DFT results

PBEsol predicts that atomic fluorine adsorbed on the (100) surface of cubic titanium nitride (Fm-3m, cubic) (F adsorbed at the step and coordinated to 1 Ti in the edge row, on unreconstructed stepped (501) with 10.5 Å terraces and steps parallel to [010], one F every 8.4 Å along the step) has a z − z(unrelaxed step edge) of 1.62 Å, a lateral distance from the unrelaxed step edge (positive towards the lower terrace) of 0.79 Å and a closest F-Ti contact of 1.82 Å. PBEsol gives atomic hydrogen adsorbed on the (110) surface of cubic tungsten (Im-3m, cubic) (H adsorbed at the step and coordinated to 2 W in the edge row, on unreconstructed stepped (5 4 -1) with 11.6 Å terraces and steps parallel to [1-11], one H every 8.2 Å along the step) a z − z(unrelaxed step edge) of 1.07 Å, a lateral distance from the unrelaxed step edge (positive towards the lower terrace) of 0.45 Å and a closest H-W contact of 1.89 Å. PBEsol predicts that cobalt as a solute on the (111) face of cubic rhodium metal (Fm-3m, cubic) (vicinal (332) face without reconstruction, 12.3 Å terraces separated by close-packed B ledges (triangular microfacets), one Co solute per 8.0 Å of ledge, replacing an outermost-layer Rh atom at the foot of the ledge) has a z − z(unrelaxed step edge) of -2.19 Å, a lateral distance from the unrelaxed step edge (positive towards the lower terrace) of 0.79 Å and a closest Co-Rh contact of 2.56 Å. PBEsol gives atomic phosphorus adsorbed on the (111) surface of cubic copper (Fm-3m, cubic) (unreconstructed vicinal (332), close-packed B-type steps (triangular microfacet), terrace width 11.7 Å, one P per 7.6 Å of step length, P at a step site bound to 1 step-edge, 1 terrace and 2 step-foot Cu) a z − z(unrelaxed step edge) of -0.32 Å, a lateral distance from the unrelaxed step edge (positive towards the lower terrace) of 1.87 Å and a closest P-Cu contact of 2.15 Å.